Computed values

| Crystal | Symmetry | Case | Method | Remark | Result |
|---|---|---|---|---|---|
| Al2AsSb | R3m | uniaxial strain ε = +2% along [11-20] | r²SCAN | - | length of lattice vector a 4.194 Å; lattice parameter c 20.52 Å; theoretical density 3.943 g cm⁻³; mean nearest-neighbour distance 2.520 Å; shortest Al–X distance (X in the first shell) 2.465 Å; largest Al–ligand distance in the first coordination shell 2.668 Å |
| ZnB4In | Pmmm | - | MACE-MPA-0 (machine-learned potential) | doubtful: it relaxed to a cell whose proportions differ from the given one's by over 8% | E_form 0.47 eV per atom |